Formula, Space group, Method, Result
delafossite AgScO2, R-3m, r²SCAN, theoretical density 5.57 g/cm^3; energy relative to competing phases -31 meV per atom; cohesive energy (E_coh) 5.63 eV/atom
orthorhombic niobium platinum germanide (NbPtGe), Pnma, r²SCAN, cell volume per atom 16.0 Å3/atom
tetragonal intermetallic Ti₅Be₄Zn, P4/mmm, r²SCAN, theoretical density 4.32 g/cm^3; energy relative to competing phases 39 meV per atom; cohesive energy (E_coh) 4.17 eV/atom; DOS at E_F 0.30 per eV per atom
trigonal beryllium aluminum carbide (BeAl₂C₂), P3̄m1, r²SCAN, cell volume per atom 9.9 Å3/atom